Task: estimate the r2SCAN ΔSCF on r2SCAN+rVV10 geometries result for a surface Hf atom (bonded to 6 O, and to O of the adsorbate; 1.6 Å below the adsorbate-free surface's top heavy atom) beside intact adsorbed SiMe3(OEt) on ($\bar{1}$11)-oriented monoclinic HfO$_{2}$ after surface hydroxylation (2.3 × 10¹⁴ terminal and 2.3 × 10¹⁴ bridging OH groups/cm²) (0.76 nm⁻² coverage) (remark: its lab check passed, but had no case like this; its calibration, in a metal, may not carry over; less sure for a transition metal in a compound).
Answer: binding energy E$_{b}$ of the hafnium 4f7/2 level with respect to the vacuum level of the surface without adsorbates (calibrated to one measured line) 21.65 eV